First-principles data

- bare Ru(0001), ordered monolayer of the thiol C6HF5S (R-SH → RS* + ½ H2, R = pentafluorophenyl), 2.65 molecules per nm², 1 per cell: r²SCAN+rVV10 on rev-vdW-DF2 geometries (remark: this kind of calculation missed its lab check; such changes were mostly too negative; a ring has leant over, and binds through its carbons) ΔΦ 0.33 eV